PBE0-D3(BJ)//ωB97X-D3(BJ) run on gas-phase dissociative ionization e⁻ + GeMe(vinyl) → GeMe + C2H3⁺ + 2 e⁻ (remark: not checked against measurements) finished: reaction threshold energy from thermochemistry at 0 K = 11.82 eV
B2GP-PLYP-D3(BJ)//ωB97X-D3(BJ) run on gas-phase dissociative electron attachment e⁻ + MoCp2(OMe)2 → MoCp2(OMe) + OCH3⁻ (remark: not checked against measurements) finished: reaction threshold energy from thermochemistry at 0 K = 1.04 eV
r2SCAN-D4//ωB97X-D3(BJ) run on gas-phase ion-pair formation e⁻ + Ge(vinyl)2 → Ge(vinyl)⁺ + C2H3⁻ + e⁻ (remark: not checked against measurements) finished: reaction threshold energy from thermochemistry at 0 K = 9.50 eV
PBE0-D3(BJ)//ωB97X-D3(BJ) run on gas-phase negative ion formation via e⁻ + NbCl₃ → NbCl₂⁻ + Cl (remark: not checked against measurements; a ground state's spin is unsure) finished: reaction threshold energy from thermochemistry at 0 K = 3.21 eV
CCSD(T)//ωB97X-D3(BJ) run on the gas-phase dissociative ionization e⁻ + SiMeCl3 → SiMeCl2⁺ + Cl + 2 e⁻ (remark: not checked against measurements) finished: reaction threshold energy from thermochemistry at 0 K = 12.06 eV
PBE0-D3(BJ)//ωB97X-D3(BJ) run on dissociative ionization of gaseous N(OH) by electron impact yielding N⁺ + OH + 2 e⁻ (remark: not checked against measurements) finished: reaction threshold energy from thermochemistry at 0 K = 17.96 eV
PBE0-D3(BJ)//ωB97X-D3(BJ) run on gas-phase dissociative ionization e⁻ + SiCl(NHMe) → SiCl⁺ + NHMe + 2 e⁻ (remark: not checked against measurements) finished: reaction threshold energy from thermochemistry at 0 K = 11.59 eV
ωB97M-V//ωB97X-D3(BJ) run on the gas-phase ion-pair formation e⁻ + Si(O)H2 → Si(O)H⁺ (rearranged) + H⁻ + e⁻ (remark: not checked against measurements) finished: reaction threshold energy from thermochemistry at 0 K = 8.74 eV